Compound	Space group	Method	Result
rhombohedral NaF3	R-3m	DD-r2SCANH	calculated lowest direct bandgap 6.796 eV
monoclinic AuAsS	Cm	optB88-vdW	formation energy 0.01 eV/atom